Compound, Space group, System, Functional, Remark, Result
triclinic W₂Nb₂S₅Se₃, "P1, No. 1", "Sb-on-Se substitution (Sb(Se)) (site 3 of 3), 1 in 6", vdW-DF, -, density of states within about 0.4 eV of the Fermi level 0.574 states/eV per atom
rhombohedral HfSeH₂, "R3̄m, No. 166", "2D sheet, 3 layers", rev-vdW-DF2, -, hole mass (harmonic mean over directions) 0.421 m_e
RuB2, Pmmn, "Ga substituting for B, 12.5% Ga", TM, -, density of states within about 0.4 eV of the Fermi level 0.271 states/eV per atom
tetragonal Ir₂LaMg₄, "P4₂/mnm, No. 136", "(100) face, 8.4 Å film", LDA, doubtful: it includes the strain energy of another functional's geometry, surface energy 1.42 J/m2
TiSi, Cmmm, "(100) surface, 16.2 Å film", rVV10, -, work function 4.06 eV
tetragonal Al₈Cr₄Lu, "I4/mmm, No. 139", "neutral vacant Cr site (Va(Cr)), 26-atom cell, from the pure elements", MS-PBEl, doubtful: it includes the strain energy of another functional's geometry, formation energy 0.54 eV
monoclinic Sn₂HfS₆, "C2/m, No. 12", "2D sheet, 1 layer", r2SCAN+D3(BJ), -, cleavage energy 0.29 J/m2
monoclinic Cd₂PbRb₂Se₄, "C2/m, No. 12", -, HSE06, doubtful, hole mass (harmonic mean over directions) 0.966 m_e
monoclinic Ta₂CaO₆, "C2/m, No. 12", "(010) face, 3.8 Å film", HSE06, -, mean distance to the nearest neighbour 1.884 Å; distance between the film's outermost nuclei 2.888 Å; shortest distance between two atoms 1.797 Å
Ge4S2SeTe, R3m, -, PBEsol, -, mean electron effective mass 0.14 m_e
BaSrSeTe, R3m, "(11-20) surface, 4.6 Å film", PBEsol+D3(BJ), -, ionization energy 4.51 eV
Cd2SeTe, I-42d, "(110) surface, 8.9 Å film", HSEsol, -, ionization energy 6.04 eV
Au₄Fe, -, "thin (101)-oriented layer, about 8 Å thick ({551} on the underlying cubic axes)", r2SCAN, -, density of states within about 0.2 eV of the Fermi level 0.459 states/eV per atom; spin polarisation near the Fermi level -32.37 %; largest spin moment on one atom 3.243 μB
rhombohedral HgSbAs, "R3m, No. 160", "(112̄0) face, 5.8 Å film", PBEsol, -, work function 4.49 eV
triclinic Ni₃Cu₂Co₂, "P1̄, No. 2", -, HSE06, -, density of states within about 0.4 eV of the Fermi level 0.287 states/eV per atom; spin polarisation near the Fermi level -29.55 %; largest spin moment on one atom 2.072 μB
triclinic In₂Te₅, "P1, No. 1", "C-on-In substitution (C(In)) (site 2 of 2), 1 in 8", r2SCAN+rVV10, doubtful: it includes the strain energy of another functional's geometry, substitution energy 5.13 eV
trigonal InCuY, "P31m, No. 157", "Fe-on-Cu substitution (Fe(Cu)) (next to 3 In and 6 Y), 1 in 9", HSE06, -, substitution energy 0.87 eV
tetragonal Sc₂Ba₃O₇, "I4/mmm, No. 139", "neutral Li interstitial (Liᵢ), 60-atom cell", MS1, "doubtful: a missing or small moment may come from starting with too little spin, or none", density of states within about 0.4 eV of the Fermi level 0.897 states/eV per atom
trigonal InSiTe₃, "P3̄1m, No. 162", "Mo-on-Te substitution (Mo(Te)), 1 in 18", rVV10, -, substitution energy 3.08 eV
monoclinic Co₇Fe₂Zr₂Hf, "C2, No. 5", -, PET-OMat-S (machine-learned potential), -, transverse speed of sound in a polycrystal 2.588 km/s; elastic Debye temperature 363.3 K
monoclinic Ni₄RuCo₅Rh₂, "Cm, No. 8", -, HSE06, doubtful: it includes the strain energy of another functional's geometry, energy of mixing from RhCo3Ni2 and RhRu3Ni2 in the Amm2 structure -52.37 meV/atom
Ag2HgSiSe4, I-42m, "(100) surface, 14.6 Å film", PBEsol, -, ionization energy 5.80 eV
beta-BeH₂O₂, -, "Au-on-Be substitution (Au(Be)), 1 in 8", HSE06, -, calculated widest gap near the Fermi level 2.701 eV; calculated gap between filled and empty levels 2.027 eV; net spin moment of the cell 1 μB; largest spin moment on one atom 0.534 μB
tetragonal Al₂Ag₂La, "I4/mmm, No. 139", -, AM05, -, density of states within about 0.4 eV of the Fermi level 0.629 states/eV per atom